{"compound": "a 6-atom Fe cluster on Ru(0001)", "system": "lowest flat-lying form", "method": "r²SCAN+rVV10", "remark": "its magnetic state differs between methods", "closest Fe···Fe contact within the cluster [angstrom]": 2.55, "nearest-neighbour distance to surface Ru [angstrom]": 2.43, "Bader net charge on the supported cluster (positive = electron-deficient) [e]": 1.61, "ms of the cluster (Hirshfeld, net) [μ_B]": 20.1, "adhesion energy relative to the free cluster frozen in its supported geometry (positive = bound) [eV]": 17.61}
{"compound": "Fe5 cluster adsorbed on clean TiN(100)", "system": "lowest-energy non-flat-lying structure", "method": "r²SCAN+rVV10", "remark": "its magnetic state differs between methods", "closest Fe···Fe contact within the cluster [angstrom]": 2.39, "nearest-neighbour distance to surface N [angstrom]": 1.93, "Bader net charge on the supported cluster (positive = electron-deficient) [e]": 0.28, "ms of the cluster (Hirshfeld, net) [μ_B]": 15.7, "adhesion energy relative to the free cluster frozen in its supported geometry (positive = bound) [eV]": 7.07}
{"compound": "a 4-atom Fe cluster on monolayer WSe2", "system": "lowest flat-lying form", "method": "r²SCAN+rVV10", "remark": "the flat form isn't level", "closest Fe···Fe contact within the cluster [angstrom]": 2.29, "nearest-neighbour distance to surface Se [angstrom]": 2.34, "Bader net charge on the supported cluster (positive = electron-deficient) [e]": 0.85, "ms of the cluster (Hirshfeld, net) [μ_B]": 12.1, "adhesion energy relative to the free cluster frozen in its supported geometry (positive = bound) [eV]": 2.22}
{"compound": "Fe_2 cluster on graphene", "system": "most stable isomer lying flat on the surface", "method": "r²SCAN+rVV10", "closest Fe···Fe contact within the cluster [angstrom]": 2.39, "nearest-neighbour distance to surface C [angstrom]": 2.25, "Bader net charge on the supported cluster (positive = electron-deficient) [e]": 0.95, "ms of the cluster (Hirshfeld, net) [μ_B]": 6.6, "adhesion energy relative to the free cluster frozen in its supported geometry (positive = bound) [eV]": 1.06}
{"compound": "a 2-atom Fe cluster on monolayer MoS2", "system": "lowest heaped or upright form", "method": "r²SCAN+rVV10", "closest Fe···Fe contact within the cluster [angstrom]": 2.19, "nearest-neighbour distance to surface S [angstrom]": 2.21, "Bader net charge on the supported cluster (positive = electron-deficient) [e]": 0.61, "ms of the cluster (Hirshfeld, net) [μ_B]": 6.1, "adhesion energy relative to the free cluster frozen in its supported geometry (positive = bound) [eV]": 2.14}
{"compound": "W(110)-supported Fe4 cluster", "system": "most stable isomer lying flat on the surface", "method": "r²SCAN+rVV10", "closest Fe···Fe contact within the cluster [angstrom]": 2.51, "nearest-neighbour distance to surface W [angstrom]": 2.43, "Bader net charge on the supported cluster (positive = electron-deficient) [e]": -0.07, "ms of the cluster (Hirshfeld, net) [μ_B]": 12.0, "adhesion energy relative to the free cluster frozen in its supported geometry (positive = bound) [eV]": 12.70}